Crystal	Symmetry	Functional	Lightness in the CIE L*a*b* color space	CIELAB a*	b* value	CIELAB chroma C*
hexagonal Zr₅Sb₃P	P6₃/mcm	r²SCAN	77	2	4	4
monoclinic intermetallic Mg₂AgAu₃	C2/m	r²SCAN	87	2	4	5
tetragonal intermetallic Pd₉Au₂Sn	P4/mmm	r²SCAN	83	2	5	6
tetragonal Ag₅TeSe₂	I4/mmm	r²SCAN+rVV10	63	6	-4	7
orthorhombic intermetallic Nb₃WRe	Cmcm	r²SCAN	81	2	1	2
rhombohedral thorium plutonium carbide ThPu₂C₂	R3̄m	r²SCAN	73	4	7	8
LaRh3Sn2	P6/mmm	r²SCAN	76	14	1	14
hexagonal intermetallic Hf₃IrPd₂Al₃	P6̄2m	r²SCAN	80	-1	10	10
orthorhombic zirconium chromium boride ZrCrB₂	Amm2	r²SCAN	79	-1	7	7
rhombohedral intermetallic BaCuAl₂	R3̄m	r²SCAN	71	-2	4	4
cubic intermetallic CrCu₇	Fm3̄m	r²SCAN	85	-1	8	9
tetragonal intermetallic BaLa	P4/nmm	r²SCAN	81	1	0.00	1
tetragonal intermetallic Ti₄VAu₃	P4/mmm	r²SCAN	77	2	2	3
AgPt2S4	Fd-3m	r²SCAN	70	1	-3	3
orthorhombic tungsten rhodium boride W₂RhB₂	Immm	r²SCAN	81	1	3	4
orthorhombic intermetallic La₂PtZn	Amm2	r²SCAN	77	5	13	14